Ag2 Mg8 Rh1 (No. 12)
functional: r2SCAN meta-GGA
reflection dip wavelength λ_dip: 650 nm
reflectance at the dip: 64 %